Calculations on TaHfC2 in P2/m (P2/m ordering) with SCAN (remark: doubtful: it includes the strain energy of another functional's geometry) yield an energy relative to the ordered Pm structure of -2.748 meV atom⁻¹.